DFT results

LAK on r2SCAN geometries run on bulk GaSb (F-43m) in which 3.12% of the antimony sites are occupied by selenium (impurity density 5.5×10²⁰ cm⁻³), neutral dopant repeated periodically, cell clamped at the dopant-free r2SCAN+rVV10 lattice, SO coupling ignored (remark: not checked against measurements) finished: E(lowest split CBM level, doped) − E_CBM(undoped) = -0.357 eV, spectral weight of the lowest level of the split conduction band edge = 46 %, conduction band edge shift ΔE_c on doping (second-lowest split level) = 0.044 eV, unfolded spectral weight of the second-lowest component of the split conduction band minimum = 49 %
HSE06 on r2SCAN geometries run on Fd-3m diamond containing 2.8×10²¹ cm⁻³ of substitutional Sb (1.56% of all C sites), periodically doped with neutral impurities, r2SCAN cell parameters from before doping, excluding SOC (remark: not checked against measurements) finished: E(lowest split CBM level, doped) − E_CBM(undoped) = -0.421 eV, spectral weight of the lowest level of the split conduction band edge = 46 %, conduction band edge shift ΔE_c on doping (second-lowest split level) = -0.120 eV, unfolded spectral weight of the second-lowest component of the split conduction band minimum = 49 %
TASK on r2SCAN geometries run on Ge-doped AlN (P63mc, 2.78% of Al sites substituted, 1.3×10²¹ cm⁻³), periodically doped with neutral impurities, r2SCAN cell parameters from before doping, excluding SOC (remark: not checked against measurements; the conduction band edge is ill-defined) finished: spin-down (minority) shift on doping of the lowest branch of the split conduction band edge = -0.848 eV, spectral wt. (lowest CB-edge sublevel, minority spin) = 39 %, change in energy with doping of the next-to-lowest level split from the bottom of the conduction band, for minority spin = 0.374 eV, spectral weight of the second-lowest CBM-derived level (minority spin) = 60 %
r2SCAN run on Pb-doped InAs (F-43m, 6.25% of In sites substituted, 1.1×10²¹ cm⁻³), neutral dopant repeated periodically, cell clamped at the dopant-free r2SCAN+rVV10 lattice, SO coupling ignored (remark: not checked against measurements; the doped cell's gap is inverted; its carriers are neither clearly free nor bound) finished: lowest majority-spin CBM sublevel shift (doped minus undoped) = -0.258 eV, majority-spin spectral weight of the lowest CBM sublevel = 88 %, shift ΔE of the second-lowest CBM-derived majority-spin level upon doping = 1.052 eV, majority-spin weight of the second-lowest level split from the CBM = 10 %